Lu2ZrO5 [No. 36] | r2SCAN0, of the electrons alone, at long wavelengths | birefringence: 0.043 | index of refraction: 1.833
Cs2Sc(HPO3)2Cl [No. 164] | r2SCAN, of the electrons alone, at long wavelengths | birefringence: 0.060 | index of refraction: 1.628